Calculated properties

According to PET-OMat-S (machine-learned potential), Ge3Sn (R-3m) has a heat of formation of 0.0 eV atom⁻¹.

At the DFT (PBEsol) level, hcp K (No. 194) shows a K0 of 4 GPa. As measured, K (Im-3m) has a bulk modulus of 3.2 GPa (isothermal).